Simulation summary

bare tetragonal SrTiO3(001), TiO2-ended, ordered monolayer of the phosphonic acid C6H7O3P (R-PO(OH)2 → RPO3H* + H*, R = phenyl, H* on a surface anion), 3.3 molecules per nm², 1 per cell
functional: rev-vdW-DF2
remark: this kind of calculation missed its lab check; such changes were mostly too negative
surface-dipole contribution to the work function change on coating (vacuum-level step, no band bending): -1.12 eV

clean Pt(111), ordered monolayer of the phosphonic acid C6H6F9O3P (R-PO(OH)2 → RPO3H* + ½ H2, R = 1H,1H,2H,2H-perfluorohexyl), surface density 3 molecules per nm², 1 in each cell
functional: BEEF-vdW on rev-vdW-DF2 geometries
remark: this kind of calculation missed its lab check; such changes were mostly too negative
work-function modification Δϕ due to the coating: 0.03 eV